Calculated properties

Within DFT-PBEsol, BiAlPd$_{6}$ [P4/mmm] is found to have a unit-cell edge length a of 3.966 Å, a unit-cell edge length c of 7.885 Å, a crystal density of 11.71 g/cm3, an avg. NN distance r$_{NN}$ of 2.731 Å, a shortest center-to-vertex distance in the Bi coordination polyhedron of 2.805 Å and a distance from Bi to its farthest first-shell neighbor of 2.889 Å.
Within DFT-r2SCAN, NaSbF$_{4}$ [R$\bar{3}$m] is found to have a unit-cell edge length a of 3.996 Å, a unit-cell edge length c of 18.27 Å, a crystal density of 4.352 g/cm3 and an avg. NN distance r$_{NN}$ of 2.275 Å. Experiment gives NaSbF4 (P21/c) a density of 3.83 g/cm³.